Computed values

Task: estimate the r2SCAN+rVV10 result for MgPdTe (P-43m).
Answer: crystal density 6.94 g/cm^3, formation energy ΔEcp relative to the most competing phases 67 meV per atom, cohesive energy per atom 3.62 eV/atom and electronic density of states at the Fermi level N(EF) 0.04 per eV per atom